Computed values

L12 YPt3 in Pm-3m, Ni-for-Pt substitution, 1 out of 24 by SevenNet-0 (machine-learned potential) → substitution energy 0.93 eV
PbCdTe2 in R-3m, Sb-for-Pb substitution, 1 out of 7 by SevenNet-l3i5 (machine-learned potential) → substitution energy 0.73 eV
wurtzite boron nitride, P-for-N substitution, 1 out of 24 by DFT-PBE (remark: doubtful: it includes the strain energy of another functional's geometry) → substitution energy 6.37 eV
caesium bromide in I4/mmm, Se-for-Br substitution, -1.5% (001) epitaxial strain, dopant fraction 1/16 by DFT-PBE → substitution energy 2.97 eV
zinc-blende indium monophosphide in F-43m, Sb-for-P substitution, 1 out of 16 by PET-OMat-S+D3(BJ) (machine-learned potential) → substitution energy 0.59 eV
elemental iron in Fm-3m, Cu at a substitutional site, 1 out of 27 by DFT-PBEsol (remark: doubtful: the cells may be in different spin or electronic states, so their differences needn't come from the stated change) → substitution energy 0.48 eV
Y2NP in R-3m, La-for-Y substitution, 1 out of 14 by PET-OMAD-S (machine-learned potential) → substitution energy 1.09 eV
ordered NbAs0.5P0.5 in P1, Hf-for-Nb substitution (site 2 of 4), 1 out of 12 by DFT (LDA) (remark: doubtful: it includes the strain energy of another functional's geometry) → substitution energy -0.25 eV